Q: What does DFT-PBEsol give for KLiTaNbO6 (space group R3)?
A: The average electron effective mass is 0.82 mₑ.

Q: What does PBE+D3(BJ) give for PbMgSe2 (space group P-6m2) (on the lattice of PbCdSe2) (remark: doubtful)?
A: The density of states N(E) averaged over approximately E_F ± 0.2 eV is 0.241 states/eV per atom.

Q: What does DFT-PBEsol give for PbZrO₃ (lead zirconium oxide) (space group Amm2)?
A: The longest O bond length in the first coordination shell is 2.201 Å.

Q: What does WC give for NaMoO2 (space group R-3m) (+1.2% biaxial strain in the (0001) plane)?
A: The computed band-gap energy is 0.00 eV.